{"formula": "glassy InGaZnO₄", "case": "O atom (bonded to 1 In, 1 Ga and 2 Zn at 1.88 to 2.23 Å), quenched structure 3, no defects", "xc": "r²SCAN with semicore states", "remark": "such values missed their lab check; a learned potential made the glass", "¹⁷O QCC (C_Q) [MHz]": -2.96}
{"formula": "amorphous oxide with a metal composition of In:Ga:Zn = 1:3:2", "case": "O atom (bonded to 1 In, 1 Ga and 1 Zn at 1.83 to 2.06 Å), quenched structure 3, no defects", "xc": "HSE06 on r²SCAN geometries", "remark": "such values missed their lab check; a learned potential made the glass", "¹⁷O QCC (C_Q) [MHz]": 4.93}
{"formula": "amorphous In-Ga-O with In:Ga = 1:1", "case": "O atom (bonded to 1 In and 2 Ga; 3.40 Å from the defect) at interstitial H (charge +1; as a hydroxyl; nearest metals In at 2.7 Å, Ga at 2.7 Å, In at 2.7 Å, Ga at 2.8 Å and In at 2.9 Å)", "xc": "LAK on r²SCAN geometries", "remark": "such values missed their lab check; a learned potential made the glass; includes a lasting rearrangement of the glass", "¹⁷O QCC (C_Q) [MHz]": 5.10}
{"formula": "amorphous oxide with a metal composition of In:Ga:Zn = 1:1:4", "case": "O atom (bonded to 2 In and 1 Ga; 3.33 Å from the defect) at interstitial H (charge -1; as a hydroxyl; nearest metals Zn at 2.3 Å, In at 2.6 Å, Ga at 2.7 Å, In at 2.8 Å and Ga at 2.8 Å)", "xc": "r2SCAN meta-GGA", "remark": "such values missed their lab check; a learned potential made the glass; it may ionize in a larger cell; metals trap two of the electrons, and in HSE06 such forms are almost never as stable as charge +1", "¹⁷O QCC (C_Q) [MHz]": 3.08, "asymmetry parameter η of the electric field gradient tensor": 0.56}
{"formula": "amorphous Ga-Zn-O with Ga:Zn = 1:5", "case": "O atom (bonded to 1 Ga and 2 Zn; 2.98 Å from the defect) at interstitial H (charge +1; as a hydroxyl; nearest metals Zn at 2.3 Å, Zn at 2.4 Å, Zn at 2.5 Å, Zn at 2.7 Å and Zn at 3.0 Å)", "xc": "HSE06 on r²SCAN geometries", "remark": "such values missed their lab check; a learned potential made the glass", "¹⁷O QCC (C_Q) [MHz]": 3.67}
{"formula": "amorphous In-Ga-Zn oxide (In:Ga:Zn = 3:1:2)", "case": "O atom (bonded to 2 In and 2 Zn at 1.90 to 2.29 Å), defect-free, quenched sample 1", "xc": "r²SCAN with semicore states", "remark": "such values missed their lab check; a learned potential made the glass", "¹⁷O QCC (C_Q) [MHz]": -2.56}
{"formula": "amorphous In-Ga-O with In:Ga = 1:5", "case": "O atom (bonded to 1 In and 2 Ga; 3.58 Å from the defect) at an O vacancy holding one H (charge +1; as H on metal; the missing O was bonded to 3 Ga; nearest metals Ga at 1.9 Å, Ga at 2.1 Å, Ga at 2.3 Å, In at 3.0 Å and Ga at 3.4 Å)", "xc": "LAK on r²SCAN geometries", "remark": "such values missed their lab check; a learned potential made the glass", "¹⁷O QCC (C_Q) [MHz]": 4.49}
{"formula": "amorphous Ga-Zn-O with Ga:Zn = 1:1", "case": "O atom (bonded to 3 Zn; 3.12 Å from the defect) at interstitial H (charge -1; as a hydroxyl; nearest metals Zn at 2.5 Å, Ga at 2.6 Å, Zn at 2.6 Å, Zn at 2.6 Å and Zn at 2.6 Å)", "xc": "LAK on r²SCAN geometries", "remark": "such values missed their lab check; a learned potential made the glass; it may ionize in a larger cell; metals trap two of the electrons, and in HSE06 such forms are almost never as stable as charge +1; includes a lasting rearrangement of the glass", "¹⁷O QCC (C_Q) [MHz]": 4.75}
{"formula": "amorphous oxide with a metal composition of In:Ga:Zn = 3:1:1", "case": "O atom (bonded to 2 In and 1 Ga; 3.00 Å from the defect) at an O vacancy holding one H (charge -1; as H on metal; the missing O was bonded to 3 In; nearest metals In at 1.8 Å, In at 1.9 Å, In at 2.1 Å, Ga at 3.5 Å and In at 3.7 Å)", "xc": "r2SCAN meta-GGA", "remark": "such values missed their lab check; a learned potential made the glass; it may ionize in a larger cell; metals trap two of the electrons, and in HSE06 such forms are almost never as stable as charge +1", "¹⁷O QCC (C_Q) [MHz]": 5.30, "asymmetry parameter η of the electric field gradient tensor": 0.61}
{"formula": "amorphous oxide with a metal composition of In:Ga:Zn = 2:2:1", "case": "O atom (bonded to 1 In, 1 Ga and 1 Zn; 3.51 Å from the defect) at interstitial H (charge -1; as H on metal; nearest metals In at 1.8 Å, In at 2.1 Å, Ga at 3.3 Å, Zn at 3.4 Å and In at 3.6 Å)", "xc": "LAK on r²SCAN geometries", "remark": "such values missed their lab check; a learned potential made the glass; usually not the lowest form at this charge", "¹⁷O QCC (C_Q) [MHz]": 5.44}
{"formula": "amorphous oxide with a metal composition of In:Ga:Zn = 3:2:1", "case": "O atom (bonded to 3 In and 1 Ga at 2.00 to 2.26 Å), quenched structure 1, no defects", "xc": "r²SCAN with semicore states", "remark": "such values missed their lab check; a learned potential made the glass", "¹⁷O QCC (C_Q) [MHz]": -2.93}
{"formula": "glassy In₂O₃", "case": "O atom (bonded to 4 In; 3.80 Å from the defect) at interstitial H (charge -1; as H on metal; nearest metals In at 2.0 Å, In at 2.0 Å, In at 2.6 Å, In at 2.8 Å and In at 3.4 Å)", "xc": "r2SCAN meta-GGA", "remark": "such values missed their lab check; a learned potential made the glass; usually not the lowest form at this charge", "¹⁷O QCC (C_Q) [MHz]": 2.78, "asymmetry parameter η of the electric field gradient tensor": 0.88}
{"formula": "amorphous oxide with a metal composition of In:Ga:Zn = 4:2:3", "case": "O atom (bonded to 1 In, 1 Ga and 1 Zn; 2.91 Å from the defect) at an O vacancy (charge 0; the missing O was bonded to 3 In; nearest metals In at 1.6 Å, In at 2.0 Å, In at 2.2 Å, Ga at 3.0 Å and Zn at 3.2 Å)", "xc": "LAK on r²SCAN geometries", "remark": "such values missed their lab check; a learned potential made the glass; the sign means little, as η is near 1", "¹⁷O QCC (C_Q) [MHz]": -4.79}
{"formula": "amorphous oxide with a metal composition of In:Ga:Zn = 1:1:2", "case": "O atom (bonded to 1 In, 1 Ga and 1 Zn; 2.97 Å from the defect) at interstitial H (charge +1; as a hydroxyl; nearest metals Ga at 2.5 Å, Zn at 2.6 Å, Zn at 2.6 Å, Ga at 2.7 Å and In at 2.7 Å)", "xc": "LAK on r²SCAN geometries", "remark": "such values missed their lab check; a learned potential made the glass", "¹⁷O QCC (C_Q) [MHz]": 4.81}
{"formula": "amorphous In-Ga oxide (In:Ga = 3:1)", "case": "O atom (bonded to 4 In; 3.18 Å from the defect) at interstitial H (charge +1; as a hydroxyl; nearest metals In at 2.5 Å, In at 2.6 Å, In at 2.8 Å, In at 2.9 Å and In at 2.9 Å)", "xc": "HSE06 on r²SCAN geometries", "remark": "such values missed their lab check; a learned potential made the glass", "¹⁷O QCC (C_Q) [MHz]": -2.71}